## Mg2SnVO6 (P1)
r²SCAN+U and HSE06 results
band center of the strongest IR absorption: 589 1/cm
integrated IR intensity (strongest peak): 991 km/mol
infrared intensity sum: 10016 km/mol
highest polar longitudinal optical phonon frequency: 818 1/cm

## CaMgNiF6 (#163)
r²SCAN+U results
heat of formation: -3.45 eV/atom

## Bi3AsSe3 (P21/m), holes
r²SCAN with spin–orbit coupling results
remark: The undoped crystal's own electrons and holes change the coefficient by 10 μV/K or more up to 10¹⁹ per cm³ at 300 K, up to 10²⁰ at 600 K and up to 10²⁰ at 900 K, and the second set's often at heavier doping and lower temperature too. Those values, of which some even have their sign reversed, hang on the gap, and on giving electrons and holes the same relaxation time. r2SCAN usually makes a gap too narrow. HSE06 gives these bands a gap of 0.04 eV
Seebeck coefficient at 900 K and a carrier concentration of 1e+18 cm⁻³: -60 μV/K
Seebeck coefficient at 900 K and a carrier concentration of 1e+19 cm⁻³: -45 μV/K
Seebeck coefficient at 900 K and a carrier concentration of 1e+20 cm⁻³: 84 μV/K
Seebeck coefficient at 900 K and a carrier concentration of 1e+21 cm⁻³: 120 μV/K

## monoclinic scandium oxyfluoride
r2SCAN results
average phonon frequency of the Sc atoms: 298 1/cm
average phonon frequency of the O atoms: 465 1/cm
average phonon frequency of the F atoms: 284 1/cm

## Sr2ZnSnS5 (#36)
r2SCAN results
remark: signs depend on the cell's orientation
piezoelectric constant d15: 6.0 pC/N
piezoelectric constant d24: -3.2 pC/N
piezoelectric constant d31: -1.6 pC/N
piezoelectric constant d32: -4.5 pC/N
piezoelectric constant d33: 18.8 pC/N

## AsTeSe (C2/m), holes
r²SCAN with spin–orbit coupling results
remark: The undoped crystal's own electrons and holes change the coefficient by 10 μV/K or more up to 10¹⁹ per cm³ at 600 K and up to 10¹⁹ at 900 K, and the second set's often at heavier doping and lower temperature too. Those values hang on the gap, and on giving electrons and holes the same relaxation time. r2SCAN usually makes a gap too narrow. HSE06 gives these bands a gap of 0.43 eV
maximum PF/τ at 300 K: 18 ×10¹⁰ W/(m K² s)
maximum PF/τ at 600 K: 45 ×10¹⁰ W/(m K² s)
maximum PF/τ at 900 K: 68 ×10¹⁰ W/(m K² s)

## GeSbS (#12)
r²SCAN+rVV10 results
remark: has imaginary modes; without LO-TO splitting
maximum zone-center phonon frequency (no LO-TO splitting): 409 1/cm

## Ba4La2RuSbO12 (#12)
r2SCAN results
magnetic moment per atom: 0.00 μB/atom

## Bi3W2SbO12 (#1)
r2SCAN results
remark: signs depend on the cell's orientation
piezoelectric constant d21: -37.8 pC/N
piezoelectric constant d22: -51.2 pC/N
piezoelectric constant d23: 50.7 pC/N
piezoelectric constant d24: -35.4 pC/N
piezoelectric constant d25: -9.0 pC/N
piezoelectric constant d26: -15.2 pC/N

## V2CAs (#194)
r2SCAN results
ħω_p,a: 3.7 eV
Drude plasma energy ħω_p in the c direction: 4.8 eV

## Au2GeS3 (#36)
r²SCAN and r²SCAN+rVV10 results
remark: signs depend on the cell's orientation
electronic term of the EO tensor element r23: 1.91 pm/V
electronic term of the EO tensor element r13: 1.82 pm/V
electronic term of the EO tensor element r42: 1.84 pm/V
electronic term of the EO tensor element r51: 1.34 pm/V
electronic term of the EO tensor element r33: 0.09 pm/V

## Ba3Mg2Cu2Sb4 (#164)
r²SCAN with spin–orbit coupling results
remark: The undoped crystal's own electrons and holes change the coefficient by 10 μV/K or more up to 10¹⁹ per cm³ at 600 K and up to 10¹⁹ at 900 K, and the second set's often at heavier doping and lower temperature too. Those values hang on the gap, and on giving electrons and holes the same relaxation time. r2SCAN usually makes a gap too narrow. HSE06 gives these bands a gap of 0.56 eV
Seebeck coefficient along a at zero doping and T = 300 K: 304 μV/K
Seebeck coefficient along a at zero doping and T = 600 K: 113 μV/K
Seebeck coefficient along a at zero doping and T = 900 K: 60 μV/K
thermoelectric power of the undoped crystal parallel to the c axis at 300 K: -248 μV/K
thermoelectric power of the undoped crystal parallel to the c axis at 600 K: -206 μV/K
thermoelectric power of the undoped crystal parallel to the c axis at 900 K: -198 μV/K

## CaAl2C2 (#164)
r2SCAN results
specific isochoric heat capacity c_v at T = 298 K: 0.758 kJ/(kg K)

## MgBe2As2 (#164)
HSE06 with spin–orbit coupling results
equilibrium electron-hole pair density of the undoped crystal at 600 K: 7.2e+15 cm^-3
equilibrium electron-hole pair density of the undoped crystal at 900 K: 2.2e+17 cm^-3

## Zr2RuPtBi2 (#122), for T = 300 K
r2SCAN results
phononic part of the thermal conductivity: 8.3 W/(m K)
lattice thermal conductivity κ_pure of isotopically pure material: 8.4 W/(m K)
polycrystalline lattice thermal conductivity (100 nm grain size): 4.4 W/(m K)
lattice thermal diffusivity α_L: 4.7 mm²/s
isochoric heat capacity Cv: 1.77 MJ/(m³ K)
mode-heat-capacity-weighted average anharmonic linewidth as a percentage of frequency: 0.54

## Al7BN8 (Cm)
r2SCAN results
E_g (r2SCAN, 300 K): 3.80 eV